Simulation summary

With r2SCAN meta-GGA, we obtain for orthorhombic dinickel silicide a shear modulus of 72 GPa and a Young's modulus (Y) of 194 GPa. In the lab, it shows a Young's modulus of 160.88 GPa.

With r2SCAN+rVV10, we obtain for hexagonal CsSc2AsSe2 (P6_3/mmc) a mean atomic volume of 26 A^3/atom.

Calculations on scheelite thorium orthogermanate with HSE06 hybrid DFT yield a static relative permittivity of 18.

Calculations on the (10-2) facet of monoclinic SrCaBe2O4 (Pc) with r2SCAN+rVV10 yield a surface energy of 1.2 J/m2.

Calculations on rhombohedral GeB31CN31 (R3m) with r2SCAN meta-GGA yield a total magnetic moment per atom of 0.0 Bohr magnetons per atom.

With vdW-DF-cx, we obtain for Sr3Bi4O13 (R3m) a density of 6.53 g cm⁻³, a signed distance to the hull of all other phases (positive above) of 135 meV atom⁻¹ and a density of states at the Fermi level of 0.25 per eV per atom.

With r2SCAN+rVV10, we obtain for the (10-1) facet of monoclinic CuCd2InSe4 (Cm) a surface energy of 0.5 J/m2.

With HSE06+D3, we obtain for triclinic Au4PaSb3P8F48 (P-1) a total magnetic moment per atom of 0.0 Bohr magnetons per atom.